Calculated properties

At the r2SCAN ΔSCF on r2SCAN+rVV10 geometries level, a Zr atom (bonded to 4 Cl, and to 2 Si of the surface) of intact adsorbed ZrCl4 on bare Si(100), with buckled dimers (p(2×2)) (coverage 0.85 per nm²) (remark: not checked against measurements; partly dissociated, with a bond stretched by over 18%; at best metastable, as a reacted form is lower; less sure for a transition metal in a compound) shows an initial-state Zr 3d5/2 chemical shift referenced to Zr bonded to 4 Cl atoms in the free ZrCl4 molecule of -0.65 eV. At the transition-state theory on optB88-vdW//r2SCAN+rVV10 (no better than guessing on published processes) level, the initial uptake of Mo(CO)6 with no inhibitor on clean platinum (111) versus OH-terminated amorphous SiO2 (4.1 OH/nm²) (precursor at 10 Pa) (remark: r2SCAN+rVV10 missed its lab check on sticking probabilities; first steps on ideal surfaces, not a film's selectivity; one patch of a glass that a learned potential made; the slab has a lower form; this approach missed its lab check on selectivity; uptake on Pt(111) may be too high) shows a log10 of the Pt(111)/SiO2 uptake rate ratio at 150 °C of 7.1, a log10 of the Pt(111)/SiO2 uptake rate ratio at 250 °C of 6.6 and a log10 of the Pt(111)/SiO2 uptake rate ratio at 350 °C of 6.2. According to rev-vdW-DF2//r2SCAN+rVV10, the reaction TiCl4 → TiCl3* + Cl* on amorphous Al2O3 with 7.2 OH per nm² (1.11 nm² cell) (remark: not checked against measurements; one patch of a glass that a learned potential made; other bonds change too; the slab has a lower form) has an adsorbed-product state energy with respect to the isolated reactants of -1.06 eV. According to PBEsol ΔSCF on r2SCAN+rVV10 geometries, a Cl atom (bonded to Si, and to Zn of the surface) of intact adsorbed Si2Cl6 on clean a-InGaZnO4 slab (coverage 0.86 per nm²) (remark: not checked against measurements; one small patch, and a learned potential made the glass; at best metastable, as a reacted form is lower) has an EB(Cl 2p3/2) − EB(Cl 2p3/2, Cl bonded to Si in Si2Cl6 gas) of -0.70 eV.